Computed values

Formula	Space group	System	Method	Remark	Result
the gas-phase dissociative electron attachment e⁻ + TaO2Br → TaOBr⁻ + O	-	-	r2SCAN-D4//ωB97X-D3(BJ)	not checked against measurements	thermochemical threshold E$_{th}$(0 K) 5.28 eV
the third transition state in the aqueous cleavage of the Si-O bond of SiF3-OSi(OH)3 (a cluster model of SiO2) by NH2OH (by its O)	-	3 further explicit waters, etchant at 1 mol/L, associative path; at this point: Si-O breaks and 2 H transfers	ωB97M-V/SMD//B3LYP-D4	-	Wiberg bond order between the central Si and the leaving O 0.39; partial charge on the central Si from IAO population analysis 1.93 e; intrinsic atomic orbital (IAO) charge of the departing oxygen -0.90 e
non-crystalline In-Ga oxide of metal composition In:Ga = 1:1	-	Ga atom (bonded to 5 O; 3.18 Å from the defect) at an O vacancy (charge 0; the missing O was bonded to 1 In and 2 Ga; nearest metals Ga at 1.7 Å, Ga at 1.7 Å, In at 2.5 Å, In at 2.9 Å and Ga at 3.2 Å)	r2SCAN	such values missed their lab check; a learned potential made the glass	⁷¹Ga quadrupolar coupling constant C_Q 22.9 MHz; quadrupole asymmetry parameter η 0.55
Ru(0001) with 1 ML of H in fcc sites	-	surface Ru atom (bonded to 3 H and 9 Ru, and to Cl of the adsorbate; 0.1 Å above the adsorbate-free surface's top heavy atom; one of 3 alike) beside adsorbed atomic Cl, adsorbed at an areal density of 0.99/nm²	PBEsol ΔSCF on r2SCAN+rVV10 geometries	-	E$_B$(Ru 3d5/2) (E$_F$ = 0, calibrated to one experimental line) 279.81 eV; Ru 3d5/2 BE shift from the substrate signal -0.18 eV
ordered Hf$_{0.5}$Zr$_{0.5}$O$_2$	Pc	Mg–N complex (Mg$_{Hf}$–N$_{O}$), polar orthorhombic phase, Hf and Zr in alternate (001) planes, charge +3, on the O site with 2 Hf at 2.04 to 2.13 Å and 1 Zr at 2.17 Å, atom: O with 1 N at 1.27 Å, 1 Mg at 2.16 Å and 1 Zr at 2.43 Å, 1.3 Å from the defect	r2SCAN ΔSCF	such values missed their lab check	initial-state term of ΔE$_B$(O 1s) (defective minus perfect crystal, same site) 4.55 eV
amorphous InGaZnO4 of low density (5.24 g/cm³)	-	Ga atom (bonded to 4 O; 2.78 Å from the defect) at an O vacancy holding one H (charge -1; as H on metal; the missing O was bonded to 2 In and 2 Zn; nearest metals In at 1.7 Å, Zn at 1.8 Å, In at 2.1 Å, Zn at 2.3 Å and Ga at 3.4 Å)	HSE06 on r2SCAN geometries	such values missed their lab check; a learned potential made the glass; it may ionize in a larger cell; metals trap two of the electrons, and in HSE06 such forms are almost never as stable as charge +1	⁷¹Ga quadrupolar coupling constant C_Q 26.5 MHz
bare Si(100), with buckled dimers (p(2×2))	-	surface Si atom (bonded to 3 Si, and to Si of the adsorbate; 0.4 Å below the adsorbate-free surface's top heavy atom; one of 2 alike) beside intact adsorbed SiH2, coverage 0.85 per nm²	r2SCAN on r2SCAN+rVV10 geometries	-	ground-state Bader charge of Si -0.10 e; Bader charge of Si with the core hole (hole charge included) -1.41 e; range of initial-state Si 2p3/2 core-level shifts among like atoms (max − min) 0.19 eV
RuH adsorbed on Al-terminated RuAl(100)	-	-	rev-vdW-DF2	-	net atoms-in-molecules (AIM) charge of the adsorbate -1.93 e; change in work function due to adsorption of one adsorbate per 1.07 nm² 0.32 eV; highest-frequency harmonic mode of the adsorbate 1785 cm⁻¹
wurtzite AlN doped with 4.17% B on the cation sites	-	(0001) film, -2% biaxial strain, one Al$_{46}$B$_2$N$_{48}$ SQS	LDA	not checked against measurements	ε$_{11}$^S (static, ⊥ c) 7.92; static dielectric constant along c at fixed strain 9.32
gas-phase ion-pair dissociation e⁻ + HfH$_2$F$_2$ → HfH$_2$F⁺ + F⁻ + e⁻	-	-	B2GP-PLYP-D3(BJ)//ωB97X-D3(BJ)	not checked against measurements	thermochemical threshold E$_{th}$(0 K) 11.35 eV
C15b Be$_5$Au	-	r²SCAN geometry	HSE06 + Boltzmann transport with a constant mean free path	the same calculation in r2SCAN missed its lab check	apparent carrier conc. n$_{Hall}$ at 295 K (from magnitude of avg. R$_H$) 4.35 ×10²² cm⁻³; Hall mobility per nm of mean free path at 295 K 1.07 cm²/(V s)
aqueous cleavage of the Si-O bond of SiF3-OSO2OH (a cluster model of SiO2 in sulfuric acid) by OH⁻	-	3 extra explicit H2O, [etchant] = 1 M, associative pathway	PBE0-D3(BJ)/SMD//B3LYP-D4	this method missed its lab check; the change with temperature is unreliable	base-10 logarithm of the per-bond Eyring rate in s⁻¹ at 80 °C and an etchant concentration of 1 mol L⁻¹ 9.9
Ce-alloyed polar Pca2₁ Hf$_{0.5}$Zr$_{0.5}$O$_2$ with Ce on 6.25% of cation sites	-	(001) epitaxial film, biaxial strain of 0%, alloy modelled by one Hf$_{15}$Zr$_{15}$Ce$_2$O$_{64}$ SQS, spatially uniform switching via a tetragonal structure	r2SCAN+rVV10	-	transition-state cell volume normalized per cation site 34.04 Å3; theoretical VBM–CBM gap (at the transition state) 2.65 eV
wurtzite GaN	P63mc	Mg on Ga's site next to interstitial F, in its lowest form at each charge	HSE06	not checked against measurements	Ω$_{rel}$ at q = 0 12.5 Å3; formation energy sensitivity to equibiaxial tensile strain in the (001) plane for the defect with charge 0, ∂E$_{form}$/∂ε -150 meV/%; lowest slope of formation energy vs. tensile strain among defect orientations, uniaxial stress along [100], charge 0 -56 meV/%; maximum ∂E$_{form}$/∂ε over orientations, uniaxial tension along [100] with lateral relaxation, charge state 0 -41 meV/%
loss of O⁻ from MnO$_2$Cl on gas-phase electron attachment to leave neutral MnOCl	-	-	CCSD(T)//ωB97X-D3(BJ)	not checked against measurements; some of this molecule's thresholds have a large triples correction; a ground state's spin is unsure; spin-contaminated	thermochemical threshold E$_{th}$(0 K) 2.76 eV
initially clean a-HfO$_2$ after O → 2 Cl exchange at 5.0 O sites per nm²	-	reaction O(surface) + Cl2(g) → 2 Cl(surface) + 1/2 O2(g), 1.20 nm² surface cell	HSE06//r2SCAN+rVV10	not checked against measurements; a rebuilt layer, which a real surface needn't reach; one patch of a glass that a learned potential made	average ΔE of reaction over the coverage range from zero to the present coverage -0.50 eV
a-InGaZnO (In:Ga:Zn = 5:1:3)	-	O atom (bonded to 2 In and 2 Zn; 2.98 Å from the defect) at an O vacancy (charge 0; the missing O was bonded to 1 Ga and 2 Zn; nearest metals Ga at 1.6 Å, Zn at 1.7 Å, Zn at 1.8 Å, In at 3.0 Å and Ga at 3.4 Å)	r2SCAN	not checked against measurements; a learned potential made the glass; with the core hole its sign may differ	initial-state O 1s core-level binding energy shift relative to the O average in the defect-free film -0.01 eV; initial-state ΔBE(O 1s) vs. the same atom without the defect 0.15 eV
amorphous In-Ga-Zn oxide (In:Ga:Zn = 4:2:3)	-	O atom (neighbours Zn at 1.98 Å (which has 4 O), Zn at 2.03 Å (4 O), In at 2.15 Å (5 O), In at 2.28 Å (4 O); 2.82 Å from the defect) at an O vacancy (charge 0; the missing O was bonded to 2 In and 2 Zn; nearest metals In at 2.1 Å, Zn at 2.1 Å, Zn at 2.6 Å, In at 3.2 Å and In at 3.5 Å)	r2SCAN	not checked against measurements; a learned potential made the glass; it may ionize in a larger cell; includes a lasting rearrangement of the glass; with the core hole its sign may differ	initial-state O 1s core-level binding energy shift relative to the O average in the defect-free film 0.45 eV; initial-state ΔBE(O 1s) vs. the same atom without the defect 0.89 eV
a 3-atom Co cluster on TiN(111), with a full layer of NH in the places of the next N	-	lowest form found, unreacted with the surface	RPBE	the same calculation in r2SCAN+rVV10 missed its lab check; an idealized termination	energy gain per atom on clustering of isolated adatoms (positive if clustering is favorable) 0.68 eV; formation energy per atom relative to the bulk metal 1.29 eV; E$_{bind}$ per atom, free-atom reference (positive = stable) 3.07 eV
AuBa	Pnma	r2SCAN-relaxed structure, b < c < a	r2SCAN + spin-orbit coupling	-	ballistic conductance per unit area across the (001) plane 0.221 ×10¹⁵ S/m²; ballistic conductance per unit area across the (100) plane 0.210 ×10¹⁵ S/m²; ballistic conductance per unit area across the (010) plane 0.273 ×10¹⁵ S/m²; ballistic conductance per unit area across the (110) plane 0.260 ×10¹⁵ S/m²; ballistic conductance per unit area across the (101) plane 0.223 ×10¹⁵ S/m²; ballistic conductance per unit area across the (011) plane 0.254 ×10¹⁵ S/m²
amorphous Al$_2$O$_3$ surface with an OH density of 7.2 nm⁻²	-	MoCl5 adsorbed on a full inhibitor layer of 1,2,4-triazole (bound by triazole + OH* → C2H2N3* + H2O; 2.7 per nm²), in-plane cell area 1.11 nm², pressure of the gas 10 Pa	transition-state theory on rev-vdW-DF2//r2SCAN+rVV10	not checked against measurements; one patch of a glass that a learned potential made; the slab has a lower form; with estimated vibrations	log10(equilibrium coverage) of the molecularly adsorbed species at 400 °C, as a fraction of sites and with reactions neglected -2.3
the reaction cyclo[C(CH2CH3)(SiCl)CHCHCHCH]* → (EtCp)* + SiCl* on Ni/Si-terminated NiSi(111)	-	-	harmonic transition-state theory on rev-vdW-DF2	this method missed its lab check on barriers; the surface itself rearranges	log10 of the forward rate constant in s⁻¹ at 200 °C 6.6; log10 of the forward rate constant in s⁻¹ at 300 °C 7.8; log10 of the forward rate constant in s⁻¹ at 400 °C 8.7
gas-phase dissociative ionization e⁻ + Ru(CO)4(PMe3) → Ru(CO)4 + PMe3⁺ + 2 e⁻	-	-	r2SCAN-D4//ωB97X-D3(BJ)	not checked against measurements	thermochemical threshold E$_{th}$(0 K) 9.53 eV
alpha-quartz SiO2	P3221	vacancy of O next to interstitial H, charge -1, C1 symmetry, local vibrational mode: the 2nd highest of 2, in a phonon gap	r2SCAN	its lab check passed, but had no case like this	harmonic wavenumber shift Δν for ¹⁸O-for-¹⁶O substitution at a neighboring oxygen atom -19.7 cm⁻¹
GaAs (gallium(III) arsenide)	-	Ga antisite on the As site, charge +1, spin 3/2, about Td symmetry, nucleus: As with 4 Ga at 2.45 to 2.46 Å, 6.94 Å from the atom with the most spin, mean of 12 alike	HSE06	the ground state is unsure; the isotropic part lacks core polarization; in a test radical the isotropic part was over 25% off the all-electron value	⁷⁵As isotropic hyperfine coupling constant a$_{iso}$ -0.56 MHz; axial component T of the As-75 hyperfine tensor (A∥ = a$_{iso}$ + 2T) 0.56 MHz
OH/H-terminated Si$_{0.5}$Ge$_{0.5}$(100) (OH on Si and H on Ge in each dimer, alternating sides of the row)	-	etch step (*Ge)(*GeH)(*Si)Si(OH) + HF(g) + H2O(g) → (*Ge)(*GeH)SiF(OH) + *SiH + H2O(g) (HF breaking the Si-Si back bond, with H2O as the proton's relay), initial coordination shell of Si: O at 1.66 Å, Si at 2.36 Å, two Ge at 2.40 and 2.47 Å, rupture of the 2.36 Å bond, supercell area 1.22 nm²	HSE06-D3(BJ)//r2SCAN+rVV10	not checked against measurements; one random arrangement of the alloy	coadsorption energy E$_{coads}$ of both reactant molecules (negative = bound) -1.22 eV
gas-phase reaction Zn(NEtMe)2 + NH3 → Zn(NH2)(NEtMe) + HNEtMe	-	-	transition-state theory on ωB97M(2)//PBE0-D3(BJ)	not checked against measurements; the barrier from the reactants' complex may be much higher	log10 of the pseudo-first-order rate constant in s⁻¹ at 100 Pa of co-reactant and 200 °C 1.2; log10 of the pseudo-first-order rate constant in s⁻¹ at 100 Pa of co-reactant and 300 °C 1.4; log10 of the pseudo-first-order rate constant in s⁻¹ at 100 Pa of co-reactant and 400 °C 1.5
surface reaction CH$_3$OH_ads → CH$_3$O_ads + H_ads on Rh(111) with 9.9 × 10¹⁴ cm⁻² of preadsorbed CO	-	surface cell area 1.01 nm²	harmonic transition-state theory on RPBE//rev-vdW-DF2	the barrier may be too high, as the path starts above the reactants' lowest state; the reactant is unbound in this method, so this means little	log10 of the forward rate constant in s⁻¹ at 200 °C -1.1; log10 of the forward rate constant in s⁻¹ at 300 °C 1.3; log10 of the forward rate constant in s⁻¹ at 400 °C 3.0
ordered Sc$_{0.125}$Al$_{0.875}$N	Cm	Ni interstitial, ordered phase of the alloy	r2SCAN with HSE06 band edges	a lower state may be missing; such peaks were too low in GaN	luminescence band maximum for radiative capture of a hole by the defect with charge 0 2.25 eV
cyclo[CH(SiCl2)CHCHCHCH] adsorbed on Si-terminated ZrSi2(021) (axes c < a < b)	-	-	r2SCAN+rVV10//rev-vdW-DF2	the same calculation in rev-vdW-DF2 missed its lab check	formation energy referenced to gas-phase HCl, SiH$_4$, CH$_4$ and H$_2$ 3.41 eV
gaseous NbFCl4⁺	-	doublet, cation of: tetrachlorofluoroniobium	ωB97X-D3(BJ)	-	∠(Cl–Nb–F)_max 149 °
W(100) without adsorbates	-	one impact of a neutral 15 eV He atom, normal incidence, impact parameters 1.19 Å to top-layer W and 1.11 Å to W at depth 1.5 Å, slab at 0 K, depth measured from the topmost host atom, positive inward	r2SCAN molecular dynamics	one trajectory, not a mean	depth of the impinging particle after 45.8 fs of simulation time -3.78 angstrom